DFT results

At the r²SCAN+rVV10 level, a gain peak (mostly the C-H stretch of CH bonded to two C and Ru) in the infrared difference spectrum (after less before, reacting groups only, field normal to the surface, 20 cm-1 line width) of the step O-H* + RuCp2 → O-Ru(C5H5)* + CpH on hydroxylated (101) face of α-cristobalite SiO2 with 4.9 OH nm⁻² present as single silanols (cell area 1.6 nm²) (remark: not checked against measurements; the product may have lower forms) shows an infrared intensity gained (per cell, as that of one line of the same height) of 1.9 km/mol.
According to r²SCAN+rVV10, monoclinic ZrO2 (P21/c) alloyed with Ge at 6.25% of the metal sites (epitaxially strained to the (001) plane of the polar phase at -3% biaxial strain, in its own lowest-energy orientation, single Zr30Ge2O64 SQS) (remark: not checked against measurements) has a calculated band gap (counting any defect levels) of 3.91 eV.
At the r²SCAN+rVV10 level, the reaction pyridine → C5H4N* + H* (by C-H scission) on bare Pt(111) slab (1.07 nm² supercell) (remark: its electronic state is in doubt) shows a C-H distance at the transition state (a bond that the reaction breaks) of 1.29 Å, a lower bound on the transition state's imaginary frequency of 264 cm-1 and a zero-point correction to the transition-state energy (relative to the separated reactants) of -0.14 eV.
According to ωB97M-V with measured sublimation enthalpies and rev-vdW-DF2's formation energy of the solid, the reaction NiCp(NO)(g) + 3 SiH2I2(g) → NiSi2(s) + SiI2(g) + 2 C2H2(g) + CO(g) + NH3(g) + 4 HI(g) (remark: this method missed its lab check) has a reaction enthalpy at 298 K of 2.96 eV.
According to PBEsol + dilute-defect thermodynamics, Pd on Si's site in PdSi (Pnma) (remark: not checked against measurements) has an effective (Arrhenius) formation energy at 300 °C (stoichiometric crystal) of 1.60 eV, an effective (Arrhenius) formation energy at 300 °C (0.2 at.% excess Pd) of -0.02 eV and an effective (Arrhenius) formation energy at 300 °C (0.2 at.% excess Si) of 3.26 eV.
According to optB88-vdW//rev-vdW-DF2, CH2CHCHCCH2 adsorbed on Ni/Si-terminated NiSi(010) (axes b < a < c) (remark: the same calculation in rev-vdW-DF2 missed its lab check) has an adsorption energy (negative if bound) of -3.27 eV and a formation energy (against CH4(g) and H2(g)) of 3.82 eV.
According to RPBE//r²SCAN+rVV10, the removal of one surface atom as SiF(g) on Cl-terminated Si(111) (one Cl per top Si atom) with 5.2 Cl per nm² replaced by F (1.15 nm² surface cell) (remark: not checked against measurements; an upper bound) has a removal energy (at the easiest site found, with any ligands taken from the surface) of 5.01 eV.
According to optB88-vdW//r²SCAN+rVV10, the reaction Zr(NMe2)4 → C8H23N4Zr* + H* (by C-H scission; Zr(NMe2)4 = tetrakis(dimethylamido)zirconium) at a full inhibitor layer of butanethiol (bound by BuSH → C4H9* + S* + ½ H2; 2.7 per nm²) on bare W(110) slab (1.48 nm² supercell) (remark: not checked against measurements) has a transition-state energy (relative to the separated reactants) of -0.43 eV, an activation barrier (from the adsorbed state) of 0.54 eV, a shift of the transition-state energy by the inhibitor (inhibited less uninhibited surface, each at its best site) of 2.65 eV and a reaction energy (from the separated reactants to the adsorbed products) of -0.95 eV.
According to r²SCAN+rVV10, tetragonal (P42/nmc) ZrO2 with uncompensated vacancies on 6.25% of the O sites (stress-free, Zr32O60 cell) (remark: not checked against measurements) has a shortest edge of the pseudocubic cell of 5.070 Å, a middle edge of the pseudocubic cell of 5.070 Å and a longest edge of the pseudocubic cell of 5.176 Å.
At the ωB97M-V//ωB97X-D3(BJ) level, the unimolecular decomposition of WSF(g) to WF(g) and S(g) (remark: not checked against measurements) shows a bond dissociation energy at 0 K of 5.59 eV.
At the transition-state theory on ωB97M-V//r²SCAN+rVV10 level, MoO2Cl2 adsorbed on a full inhibitor layer of 1,2,4-triazole (bound by triazole + NH2* → C2H2N3* + NH3; 3.4 per nm²) on amorphous Si3N4 with 4.3 NH2 and 4.3 NH per nm² (1.16 nm² cell) (remark: not checked against measurements; one patch of a glass that a learned potential made; the slab has a lower form; with estimated vibrations) shows a Arrhenius activation energy of molecular desorption (400 °C) of 1.29 eV, a log10 of the rate constant of molecular desorption in s⁻¹ (250 °C) of 5.2, a log10 of the rate constant of molecular desorption in s⁻¹ (400 °C) of 8.0 and a log10 of the rate constant of molecular desorption in s⁻¹ (550 °C) of 9.8.
According to transition-state theory on PBE0-D3(BJ), the gas-phase reaction TiEt4 + NH3 → TiEt3(NH2) + C2H6 (remark: not checked against measurements; the barrier from the reactants' complex may be much higher) has a log10 of the rate per molecule in s⁻¹ under 100 Pa of the co-reactant (200 °C) of -3.5, a log10 of the rate per molecule in s⁻¹ under 100 Pa of the co-reactant (300 °C) of -2.6 and a log10 of the rate per molecule in s⁻¹ under 100 Pa of the co-reactant (400 °C) of -2.0.
According to HSE06 (partly with r²SCAN force constants) + T-matrix and Boltzmann transport, O on P's site in zinc-blende AlP (F-43m) (charge +1, O relaxed off the site, no free-carrier scattering, 1e20 defects/cm³) (remark: the same calculation in r2SCAN missed its lab check on dopants that give free carriers; the defect's scattering is probably a little low) has a lattice thermal conductivity at 200 K of 71.2 W/(m K), a lattice thermal conductivity at 400 K of 39.8 W/(m K) and a lattice thermal conductivity at 600 K of 28.6 W/(m K).
According to r²SCAN+rVV10, the reaction O-H* + Ru(chd)(CO)3 → O-Ru(CO)3(chd·H)* (Ru(chd)(CO)3 = tricarbonyl(1,3-cyclohexadiene)ruthenium) on amorphous MoO3 with 4.1 OH/nm² (model of the native oxide on Mo) (1.46 nm² supercell) (remark: not checked against measurements; one patch of a glass that a learned potential made) has a reaction energy (from the separated reactants to the adsorbed products) of -1.13 eV.
According to DD-r²SCAN, Ga on P's site in zinc-blende InP (F-43m) (net spin 1 μB at charge -1 and 0 μB at charge -2) has a mass-weighted displacement ΔQ between the charge states (-1/-2) of 3.04 amu^½ Å and a largest displacement of an atom between the charge states (-1/-2) of 0.12 Å.
According to ωB97M-V/SMD//B3LYP-D4, the splitting of the Si–O linkage of Si(NHSiH3)2(OH)-OSiH3 (a molecular model of silicon oxynitride) by a molecule of HF in aqueous media (3 extra explicit H2O, [etchant] = 1 M, associative pathway) (remark: this method missed its lab check; the change with temperature is unreliable) has a Gibbs energy barrier at 80 °C (largest rise from the reactants or any minimum reached first) of 64.0 kJ/mol and a log10 of the Eyring rate per bond in s⁻¹ (80 °C, 1 mol/L of etchant) of 3.4.
According to HSE06 on r²SCAN geometries, a Ga atom (bonded to 4 O; to 5 O without the defect; 2.14 Å from the defect) at an O vacancy (charge +2; the missing O was bonded to 4 Ga; nearest metals Ga at 1.9 Å, Ga at 2.1 Å, Ga at 2.2 Å, Ga at 2.4 Å and Ga at 3.6 Å) in gallium zinc oxide (amorphous, 5 Ga per 1 Zn) (remark: such values missed their lab check; a learned potential made the glass) has a quadrupole coupling C_Q of ⁷¹Ga of 14.8 MHz.
According to r²SCAN+rVV10, tetrakis(dimethylamido)molybdenum adsorbed on Cu2O(100) model of the Cu native oxide, with 5.6 bridging OH sites per nm² (1.43 nm² supercell) has a change in the cell's dipole moment on adsorption (positive if its positive end points outward) of 0.38 e Å, a zero-point correction to the adsorption energy of 0.01 eV and a harmonic entropy of adsorption (250 °C, 1 bar) of -195 J/(mol K).
According to PBE0-D3(BJ), the gas-phase reaction [La(tBu)3]2 → 2 La(tBu)3 (remark: not checked against measurements) has a dissociation enthalpy at 298 K of 164.3 kJ/mol and a reaction entropy at 298 K and 1 bar of 259 J/(mol K).
According to scalar-relativistic r²SCAN, the He–Pb pair (neutral atoms, isolated) (lowest-energy spin-unrestricted solution found) has a net number of unpaired spins (0.8 Å apart) of 2, a net number of unpaired spins (0.9 Å apart) of 2, a net number of unpaired spins (1 Å apart) of 2, a net number of unpaired spins (1.1 Å apart) of 2, a net number of unpaired spins (1.2 Å apart) of 2 and a net number of unpaired spins (1.3 Å apart) of 2.
At the DFT (LDA) level, a SrTiO3–CaZrO3 perovskite superlattice with (110) orientation (1 and 1 cation planes in turn, stress-free, space group Ccc2, pseudocubic axes a ≤ b) (remark: the same calculation in r2SCAN+rVV10 missed its lab check; the cell is polar, so this may be a frozen ferroelectric's response; omits the quantum motion that keeps real SrTiO3 non-polar) shows a soft-mode frequency along a of 83 cm-1, a soft-mode frequency along b of 83 cm-1, a soft-mode frequency along c of 124 cm-1, a soft-mode share of the ionic permittivity along a of 0.14, a soft-mode share of the ionic permittivity along b of 0.14 and a soft-mode share of the ionic permittivity along c of 0.10.
At the r²SCAN+rVV10 level, Nb/N co-substituted polar orthorhombic Hf0.5Zr0.5O2, Nb at 12.5% of the cation sublattice and N at 6.25% of the anion sublattice (no applied stress, one quasirandom Hf14Zr14Nb4O60N4 supercell, single-domain homogeneous reversal by way of the T phase (P4_2/nmc)) (remark: not checked against measurements; the tetragonal structure is distorted) shows a switching barrier of 56.8 meV per formula unit, an energy of the reversed state relative to the start, with the dopants left in place of -1.8 meV per formula unit and a spontaneous polarization (half the charge switched along c) of 54.4 μC/cm².
At the ωB97M(2)//PBE0-D3(BJ) level, the gas-phase reaction Ni(Me-amd)2 → Ni(Me-amd) + Me-amd (Me-amd: N,N'-dimethylacetamidinato) (remark: not checked against measurements) shows a bond dissociation enthalpy at 298 K of 389.4 kJ/mol.
According to r²SCAN + Boltzmann transport with a constant mean free path, WC-type NNb (P-6m2) (r2SCAN-relaxed structure) (remark: not checked against measurements) has a transverse orbital magnetoresistance Δρ/ρ (averaged over three axes, with field times mean free path at 100 T nm) of 1.1 %, a transverse orbital magnetoresistance Δρ/ρ (averaged over three axes, with field times mean free path at 1000 T nm) of 80 %, a longitudinal orbital magnetoresistance Δρ/ρ (averaged over three axes, with field times mean free path at 100 T nm) of 0.027 % and a longitudinal orbital magnetoresistance Δρ/ρ (averaged over three axes, with field times mean free path at 1000 T nm) of 0.90 %.